Calculated properties

At the HSE06 with spin-orbit coupling level, AgNbSe2 in P6_3/mmc shows a computed bandgap energy of 0.35 eV.